compound & space group & system & theory & result \\
\hline
Si2TeS & P1 & temperature: 900, bands: hse06, carriers: holes, doping: 19 & AMSET without the carriers' screening of phonons (r2SCAN's bands fitted to HSE06's, with spin-orbit coupling) & fraction of hole scattering due to polar phonons in the pure crystal at 900 K 84 %; polar optical phonon scattering rate of holes in the pure crystal at 900 K 159.8 per ps; Seebeck coefficient calculated with AMSET at 900 K and a hole concentration of 10¹⁹ cm⁻³ 545 μV/K \\
zircon-type yttrium orthoarsenate & - & temperature: 300 & Boltzmann equation in r2SCAN & average κL (r2SCAN, 300 K) 13.4 W/(m K); minimum over directions of the lattice thermal conductivity κl at 300 K from r2SCAN Boltzmann transport 11.14 W/(m K); ratio of maximum to minimum directional lattice thermal conductivity at 300 K from the Boltzmann transport equation with the r2SCAN functional 1.62; average relative linewidth ⟨Γ/ω⟩ at 300 K from the r2SCAN phonon Boltzmann equation 1.22 %; off-diagonal share of the lattice thermal conductivity at 300 K from r2SCAN Boltzmann transport 3.31 % \\
K2AgAlAs2 & Ibam & - & HSE06 hybrid DFT & calculated band gap 1.9 eV \\
SrAuAl4 & Cmcm & - & r2SCAN meta-GGA & total magnetic moment per atom 0.0 μB/atom \\